First-principles data

Compound, Case, Functional, Remark, Result
polar orthorhombic (Pca21) Hf0.5Zr0.5O2 with Gd on 6.25% of the cation sites and compensating vacancies on 1.56% of the O sites, "(001) film at -1% biaxial strain, one quasi-random Hf15Zr15Gd2O63 cell, uniform polarization reversal with the polar and spacer layers swapping roles", r²SCAN+rVV10, 4f levels left out, transition-state cell volume normalized per cation site 33.49 Å3; theoretical VBM–CBM gap (at the transition state) 4.05 eV
"ZrO₂:(Al,Ta) in the polar Pca2₁ phase, on 6.25% and 6.25% of cation sites respectively", "zero pressure, single Zr₂₈Al₂Ta₂O₆₄ SQS realization, uniform (no nucleation or domain walls) switching via Pbcm with through-plane O displacement past the cations", r²SCAN+rVV10, -, transition-state cell volume normalized per cation site 32.52 Å3; theoretical VBM–CBM gap (at the transition state) 4.05 eV
polar o-HfO₂ with 6.25% of the cations replaced by Ti, "biaxially strained (0%) (111) film, single Hf₃₀Ti₂O₆₄ SQS, coherent polarization reversal by exchange of the polar and nonpolar spacer layers", r²SCAN+rVV10, -, transition-state cell volume normalized per cation site 34.45 Å3; theoretical VBM–CBM gap (at the transition state) 3.84 eV
polar orthorhombic (Pca21) ZrO2 with Ti on 18.8% of the cation sites, "stress-free, one quasi-random Zr26Ti6O64 cell, uniform polarization reversal with the polar and spacer layers swapping roles", r²SCAN+rVV10, another path to the same state is lower, transition-state cell volume normalized per cation site 35.10 Å3; theoretical VBM–CBM gap (at the transition state) 3.67 eV
"neodymium-doped GaN, hexagonal BN-like polymorph with planarity enforced, 8.33% cation-site doping", "zero stress, one Ga₄₄Nd₄N₄₈ special quasirandom structure (SQS)", r²SCAN+rVV10, -, unit-cell volume per cation site 23.53 Å3; c/a ratio 1.416
wurtzite AlN with charge-compensating vacancies on 4.17% of cation sites and 4.17% of N sites, "mechanically free, Al₄₆N₄₆ cell, lowest of the unconstrained pathways found for reversing the polarization of 48 formula units", r²SCAN+rVV10, -, transition-state cell volume normalized per cation site 21.40 Å3; transition-state c/a ratio 1.617; theoretical VBM–CBM gap (at the transition state) 2.64 eV
polar o-Hf₀.₅Zr₀.₅O₂ with 6.25% of the cations replaced by Ti, "(111)-oriented film at +1% epitaxial strain, biaxial, one Hf₁₅Zr₁₅Ti₂O₆₄ special quasirandom structure, uniform switching through the Pbcm phase, oxygen ions passing through the cation planes", r²SCAN+rVV10, -, transition-state cell volume normalized per cation site 33.01 Å3; theoretical VBM–CBM gap (at the transition state) 3.48 eV
Si-doped monoclinic HfO₂ (P21/c) with 6.25% of cation sites substituted, "in-plane lattice fixed to the polar phase's (001) plane at -1% biaxial strain, most stable orientation of this phase, one Hf₃₀Si₂O₆₄ special quasirandom structure", r²SCAN+rVV10, the monoclinic phase is strongly distorted, "unit-cell volume per cation site 33.98 Å3; (σ_xx + σ_yy)/2 with z along the plane normal, tensile positive -1.1 GPa"